DFT results

Formula, System, Method, Remark, Core-level C 1s binding-energy shift (relative to the mean line inside the 4H-SiC without the defect) [eV], Initial-state part of the C 1s shift (relative to the mean line inside the 4H-SiC without the defect) [eV], Final-state (screening) part of the C 1s shift (relative to the mean line inside the 4H-SiC without the defect) [eV]
SiO2 on the polar faces of 4H-SiC, C atom (bonded to 1 C at 1.52 Å and 3 Si at 1.97 to 1.98 Å; 1.6 Å from the defect's centre; 5.9 Å into the 4H-SiC from the interface at the C face (000-1) of 4H-SiC) at a Si vacancy (charge +2; 6.4 Å into the 4H-SiC from the interface at the C face (000-1) of 4H-SiC) in a stack, PBEsol ΔSCF on HSE06 geometries, atoms' shifts narrowly missed their lab check; one small model of the interface; atoms move off their sites, 1.67, 1.87, -0.20